According to SCAN, a (101) film of ZnGa2S4 (about 9 Å thick (on the ordered crystal's own axes), with Te for the outermost S) has an EA of 3.86 eV. According to vdW-DF, a sheet of GaS (space group R-3m) (2 layers) has an EA of 3.48 eV. At the r2SCAN+D3(BJ) level, the neutral W vacancy (next to 5 S and 1 Se) in a sheet of W2MoS5Se (supercell size: 27 atoms) (remark: doubtful) shows an EA of 5.56 eV. Experiment gives CuSbS2 (Pnma) an electron affinity of 3.43 eV (XPS). At the HSE06 level, the (010) surface of chalcostibite copper antimony disulfide (space group Pnma, orthorhombic) (thickness t = 9.6 Å) shows an EA of 4.26 eV. At the PBE0@PBE level, the (11-20) surface of wurtzite tin carbide (space group P63mc, hexagonal) (d_slab = 3.5 Å, hydrogen termination) shows an EA of 1.00 eV. According to PBE+D3(BJ)+SOC, the (11-20) surface of CuPt-ordered Ga2PAs (thickness t = 8.0 Å) has an EA of 3.98 eV. In the lab, TiO2 (rutile, P42/mnm) shows an electron affinity of 4 eV (single crystal, derived from Au barrier height, assuming effective mass 9 m0, Au Schottky barrier). According to PBEsol, the (010) surface of titania (space group Pnma, orthorhombic) (thickness t = 5.6 Å) has an EA of 4.37 eV. According to BLYP+D3(BJ), the (010) surface of Ga2AlAs3 (space group Imm2) (6.1 Å film) has an EA of 4.41 eV. According to r2SCAN+D3(BJ), a two-dimensional crystal of SnSSe (space group Cm, monoclinic) (1 layer thick) (remark: doubtful) has an EA of 5.12 eV. According to PBE+D3(BJ), the (11-20) surface of CdSnTe3 (space group R3m) (8.7 Å film) has an EA of 4.03 eV. According to PBE, the (110) surface of beta-GaAlO3 (thickness t = 5.8 Å) has an EA of 3.99 eV. According to r2SCAN+rVV10, a sheet of β-PbO (space group Pbcm) (2 layers) has an EA of 2.23 eV. According to HSEsol, a two-dimensional crystal of bismuth tribromide has an EA of 4.07 eV. According to HSE06, a two-dimensional crystal of sodium rhenium iodide Na2ReI6 has an EA of 4.64 eV. At the HSE06 level, a two-dimensional crystal of antimony(III) telluride (space group R-3m, rhombohedral) (3-layer-thick film) shows an EA of 4.27 eV. At the PBE+D3 level, the (010) surface of strontianite (SrCO3) (space group Pnma) (10.3 Å film) shows an EA of 2.38 eV. According to PBEsol, the (11-20) surface of Al2PAs (space group R3m, rhombohedral) (thickness t = 13.9 Å) has an EA of 4.62 eV. According to PW91, the (100) surface of Zn6SeTe5 (space group C2, monoclinic) (thickness t = 6.4 Å) has an EA of 3.61 eV. At the PBEsol+D3(BJ) level, the (100) surface of Ga2AlNAs2 (space group I-4m2) (3.8 Å film) shows an EA of 4.53 eV. According to PBE, the (11-20) surface of InGaPAs (space group P3m1, trigonal) (thickness t = 8.3 Å) has an EA of 3.89 eV. According to LDA, a (110)-oriented slab of gallium antimonide (approximately 9 Å thick) has an EA of 4.25 eV. At the PBE+D3 level, a two-dimensional crystal of InGaSSe (space group R3m, rhombohedral) (3-layer-thick film) (remark: doubtful: the cell may not be fully relaxed) shows an EA of 4.84 eV. At the HSE06@PBE level, the (001) surface of HfGeO4 (space group I41/a) (10.6 Å film) shows an EA of 3.49 eV. According to PBEsol, the (100) surface of KAgSb2S4 (space group C2, monoclinic) (thickness t = 10.2 Å) has an EA of 3.67 eV. In experiments on HfO2 (phase not stated), the electron affinity is 2.5 eV. At the PBEsol level, the (100) surface of polar orthorhombic hafnia (space group Pca21, orthorhombic) (thickness t = 7.8 Å) shows an EA of 3.11 eV. According to r2SCAN, a two-dimensional crystal of indium gallium sulfide InGaS2 has an EA of 4.19 eV. At the WC level, the (11-20) surface of GaBAsSb (space group R3m, rhombohedral) (thickness t = 3.8 Å) shows an EA of 3.86 eV. According to HSE03, the (10-10) surface of CuH (space group P63mc) (12.2 Å film) has an EA of 3.77 eV. According to PBE, a (010) film of HfZrO4 (about 10 Å thick (on the ordered crystal's own axes), with S for the outermost O) has an EA of 4.61 eV. According to PBE, the (100) surface of indium aluminum antimonide In2AlSb3 (space group I-4m2, tetragonal) (thickness t = 6.9 Å) has an EA of 4.48 eV. At the PBE level, the (10-10) surface of Mg2SnZn3S3Se3 (space group P31m, trigonal) (thickness t = 12.1 Å) shows an EA of 3.48 eV. According to LDA, a two-dimensional crystal of Sb6SSe4Te4 (space group Cm, monoclinic) (1 layer thick) (remark: doubtful) has an EA of 4.90 eV.